{"compound": "tin incorporated at one Si lattice site 2.7 Å beneath the IrSi(011) surface (Si-terminated)", "system": "axes b < a < c", "method": "RPBE on rescaled rev-vdW-DF2 geometries", "remark": "the same calculation in rev-vdW-DF2 missed its lab check on pure metals", "energy change on replacing one silicon atom with tin (source: solid α-tin, sink: solid silicon) [eV]": 1.55}
{"compound": "O in place of one Si atom in the top plane of the Mo/Si-terminated tetragonal MoSi2(110) surface", "system": "O relaxes off the site", "method": "rev-vdW-DF2", "remark": "this method missed its lab check on pure metals", "substitution energy ΔE_sub (O reservoir: H2O gas minus H2, Si reservoir: solid Si) [eV]": 0.12, "segregation energy E_seg with respect to the same type of site at a depth of 4.5 Å (negative if this site is favoured) [eV]": -3.41}
{"compound": "Ni/Si-terminated NiSi(111) with one Si atom in the outermost plane replaced by Ti", "system": "axes b < a < c", "method": "rev-vdW-DF2", "remark": "this method missed its lab check on pure metals", "formation energy of substitutional Ti on the Si site (referenced to the elemental solids) [eV]": 0.23, "segregation energy E_seg with respect to the same type of site at a depth of 4.9 Å (negative if this site is favoured) [eV]": -0.31}
{"compound": "Ga replacing one Si atom in the outermost atomic layer of the Si-terminated (112) surface of tetragonal WSi2", "method": "r²SCAN+rVV10 on rescaled rev-vdW-DF2 geometries", "remark": "the same calculation in rev-vdW-DF2 missed its lab check on pure metals", "formation energy of substitutional Ga at the Si site relative to GaH3(g) − 3/2 H2(g) and Si(s) [eV]": -1.87, "segregation energy E_seg with respect to the same type of site at a depth of 4.4 Å (negative if this site is favoured) [eV]": -0.91}
{"compound": "Co/Si-terminated CoSi2(110) with one Si atom in the outermost plane replaced by Ru", "method": "BEEF-vdW on rescaled rev-vdW-DF2 geometries", "remark": "the same calculation in rev-vdW-DF2 missed its lab check on pure metals; metastable, as a structure with a displaced host atom lies lower", "formation energy of substitutional Ru on the Si site (referenced to the elemental solids) [eV]": 1.14, "segregation energy E_seg with respect to the same type of site at a depth of 3.8 Å (negative if this site is favoured) [eV]": 0.33}
{"compound": "Zn in place of one Rh atom in the top plane of the stepped Rh(211) surface", "method": "r²SCAN+rVV10 on rescaled rev-vdW-DF2 geometries", "remark": "the same calculation in rev-vdW-DF2 missed its lab check on pure metals; the slab may have a lower magnetic state", "formation energy of substitutional Zn on the Rh site (referenced to the elemental solids) [eV]": -1.43, "segregation energy E_seg with respect to the same type of site at a depth of 4.5 Å (negative if this site is favoured) [eV]": -1.01}
{"compound": "Mo in place of one Si atom in the top plane of the Si-terminated C49-TiSi2(021) surface", "system": "axes a < c < b", "method": "BEEF-vdW on rescaled rev-vdW-DF2 geometries", "remark": "the same calculation in rev-vdW-DF2 missed its lab check on pure metals; the real surface would probably be partly covered by its own adatoms; metastable, as the impurity lies lower away from the site", "formation energy of substitutional Mo on the Si site (referenced to the elemental solids) [eV]": 1.83, "segregation energy E_seg with respect to the same type of site at a depth of 5.4 Å (negative if this site is favoured) [eV]": 0.37}
{"compound": "I in place of one N atom 2.4 Å below the N-terminated ε-TaN(10-11) surface", "method": "rev-vdW-DF2", "remark": "this method missed its lab check on pure metals; metastable, as the impurity lies over 1 eV lower away from the site", "substitution energy (I taken from gaseous HI minus ½ H2, N returned to gaseous NH3 minus 3/2 H2) [eV]": 10.00, "segregation energy E_seg with respect to the same type of site at a depth of 4.8 Å (negative if this site is favoured) [eV]": -0.54}
{"compound": "Ge in place of one Si atom in the top plane of the Si-terminated NbSi2(10-12) surface", "method": "BEEF-vdW on rescaled rev-vdW-DF2 geometries", "remark": "the same calculation in rev-vdW-DF2 missed its lab check on pure metals", "formation energy of substitutional Ge on the Si site (referenced to the elemental solids) [eV]": -0.19, "segregation energy E_seg with respect to the same type of site at a depth of 4.1 Å (negative if this site is favoured) [eV]": -0.68}
{"compound": "Ru in place of one Al atom 5.8 Å below the Al-terminated RuAl(100) surface", "method": "r²SCAN+rVV10 on rescaled rev-vdW-DF2 geometries", "remark": "the same calculation in rev-vdW-DF2 missed its lab check on pure metals; magnetic, but relaxed without spin", "formation energy of substitutional Ru on the Al site (referenced to the elemental solids) [eV]": 2.41}
{"compound": "Hf_Si defect 3.1 Å beneath the Ni-terminated (100) surface of δ-Ni2Si", "system": "axes b < a < c", "method": "RPBE on rescaled rev-vdW-DF2 geometries", "remark": "the same calculation in rev-vdW-DF2 missed its lab check on pure metals; the clean slab may be magnetic; metastable, as a structure with a displaced host atom lies lower", "formation energy of substitutional Hf on the Si site (referenced to the elemental solids) [eV]": 0.94}
{"compound": "one Hf atom filling a single Mo vacancy 1.5 Å beneath the Si-terminated (110) facet of Mo3Si", "method": "BEEF-vdW on rescaled rev-vdW-DF2 geometries", "remark": "the same calculation in rev-vdW-DF2 missed its lab check on pure metals", "formation energy of substitutional Hf on the Mo site (referenced to the elemental solids) [eV]": -0.16, "segregation energy E_seg with respect to the same type of site at a depth of 4.1 Å (negative if this site is favoured) [eV]": -0.09}
{"compound": "Ag in place of one Cu atom 2.1 Å below the Cu(111) surface", "method": "r²SCAN+rVV10 on rescaled rev-vdW-DF2 geometries", "remark": "the same calculation in rev-vdW-DF2 missed its lab check on pure metals", "formation energy of substitutional Ag on the Cu site (referenced to the elemental solids) [eV]": 0.55, "segregation energy E_seg with respect to the same type of site at a depth of 4.1 Å (negative if this site is favoured) [eV]": 0.01}
{"compound": "Ni substituting for one Ru atom in the outermost plane of stepped Ru(10-15)", "method": "RPBE on rescaled rev-vdW-DF2 geometries", "remark": "the same calculation in rev-vdW-DF2 missed its lab check on pure metals", "substitutional formation energy referenced to ferromagnetic solid Ni and to solid Ru [eV]": -0.27, "segregation energy E_seg with respect to the same type of site at a depth of 3.9 Å (negative if this site is favoured) [eV]": -0.61}
{"compound": "Si in place of one W atom 3.1 Å below the W(100) surface", "method": "RPBE on rescaled rev-vdW-DF2 geometries", "remark": "the same calculation in rev-vdW-DF2 missed its lab check on pure metals", "formation energy of substitutional Si on the W site (referenced to the elemental solids) [eV]": 0.41, "segregation energy E_seg with respect to the same type of site at a depth of 4.6 Å (negative if this site is favoured) [eV]": -0.48}
{"compound": "single N_Mo defect on a site 0.7 Å under the stepped (321) surface of Mo", "system": "N relaxes off the site", "method": "BEEF-vdW on rescaled rev-vdW-DF2 geometries", "remark": "the same calculation in rev-vdW-DF2 missed its lab check on pure metals; metastable, as the impurity lies lower away from the site", "formation energy of substitutional N at the Mo site relative to NH3(g) − 3/2 H2(g) and Mo(s) [eV]": 0.54, "segregation energy E_seg with respect to the same type of site at a depth of 4.0 Å (negative if this site is favoured) [eV]": -2.05}